non-crystalline HfSiO₄, one Ar atom, in the ring of 3 Hf, 2 Si and 5 O forming one cell's limiting constriction, whose centre lies 2.04 Å from the nearest atom of the undistorted network, shortest contact 2.58 Å for Ar···O | transition-state theory on r2SCAN+rVV10 (remark: not checked against measurements; a learned potential made the glass; uncertain by an order of magnitude or more; a real film may be far more permeable) | common logarithm of that cell's permeation coefficient in mol/(m s Pa) for a dilute gas at 25 °C: -52.4 | common logarithm of that cell's permeation coefficient in mol/(m s Pa) for a dilute gas at 200 °C: -38.4 | common logarithm of that cell's permeation coefficient in mol/(m s Pa) for a dilute gas at 400 °C: -31.2 | common logarithm of that cell's permeation coefficient in mol/(m s Pa) for a dilute gas at 900 °C: -24.0